DFT results

Calculations on TlCa3F4 in P4/mmm with DFT-PBE yield an average volume per atom of 18.6 Å3/atom.
Calculations on 1T-hafnium diselenide in P-3m1 with r2SCAN+D4 yield an average volume per atom of 25.7 Å3/atom.